Computed values

SrCu2SiS4 (P3121) | r²SCAN | shear modulus 36 GPa | Young's modulus 92 GPa
Pd20Te7 (R-3) | r²SCAN | shear modulus 23 GPa | Young's modulus 65 GPa
Ba2MoO5 (Pna2_1) | r²SCAN | shear modulus 38 GPa | Young's modulus 96 GPa
Ag2HgSnSe2S2 (C2) | r²SCAN+rVV10 | shear modulus 12 GPa | Young's modulus 33 GPa
Ho2ScIr2Si3 (Cmcm) | r²SCAN | shear modulus 78 GPa | Young's modulus 197 GPa
WMnFeAl (F-43m) | r²SCAN | shear modulus 164 GPa | Young's modulus 409 GPa
SnTe3 (R-3m) | r²SCAN | shear modulus 5 GPa | Young's modulus 15 GPa
CoHf4(AsO4)6 (R-3) | r²SCAN+U | shear modulus 38 GPa | Young's modulus 101 GPa
Ti5Re3Ru (P3m1) | r²SCAN | shear modulus 96 GPa | Young's modulus 250 GPa
LiNbO3-type MgTiO3 (R3c) | GGA-PBEsol | shear modulus 84 GPa | Young's modulus 216 GPa
RbLi5Mg3V4Si16O48 (P-1) | r²SCAN | shear modulus 24 GPa | Young's modulus 62 GPa
TaWGe (P-62m) | r²SCAN | shear modulus 113 GPa | Young's modulus 294 GPa
Ac2NiO4 (I4/mmm) | r²SCAN+U | shear modulus 75 GPa | Young's modulus 193 GPa
Os3Se8 (R-3) | r²SCAN | shear modulus 74 GPa | Young's modulus 177 GPa
2H-TaSe2 (P6_3/mmc) | r²SCAN | shear modulus 22 GPa | Young's modulus 53 GPa
Sr21B6N20 (P2) | r²SCAN | shear modulus 18 GPa | Young's modulus 48 GPa
SrCeGd11Cu3O24 (P1) | r²SCAN | shear modulus 56 GPa | Young's modulus 148 GPa
Ti2Ni4Pd5Al (P4/mmm) | r²SCAN | shear modulus 89 GPa | Young's modulus 232 GPa
TlNdO3 (Ibca) | r²SCAN | shear modulus 31 GPa | Young's modulus 85 GPa
Ba3SrBi2RhIrO10 (C2) | r²SCAN | shear modulus 40 GPa | Young's modulus 104 GPa
Rb2HfSI4 (P4/mmm) | r²SCAN+rVV10 | shear modulus 10 GPa | Young's modulus 24 GPa
BaLaZr3Ru2SnS (P4/nmm) | r²SCAN | shear modulus 41 GPa | Young's modulus 106 GPa
Li20Al4H7F25 (Cm) | r²SCAN | shear modulus 31 GPa | Young's modulus 76 GPa
Cs3InS3 (C2/m) | r²SCAN+rVV10 | shear modulus 5 GPa | Young's modulus 13 GPa
RbCr3O5 (P2_1/m) | r²SCAN | shear modulus 70 GPa | Young's modulus 176 GPa
aluminate sodalite Ca4Al6O12S | r²SCAN | shear modulus 31 GPa | Young's modulus 85 GPa
Y7Cr8O24 (Cm) | r²SCAN | shear modulus 100 GPa | Young's modulus 257 GPa
CaNiSi2 (Cmcm) | r²SCAN | shear modulus 59 GPa | Young's modulus 148 GPa
Zr2FeAl3 (R-3m) | r²SCAN | shear modulus 86 GPa | Young's modulus 209 GPa
LiSc4Zn5 (C2/m) | r²SCAN | shear modulus 39 GPa | Young's modulus 98 GPa
BaNd5Te8 (I-4) | r²SCAN+rVV10 | shear modulus 23 GPa | Young's modulus 61 GPa
berndtite (SnS2) (P-3m1) | r²SCAN+rVV10 | shear modulus 23 GPa | Young's modulus 56 GPa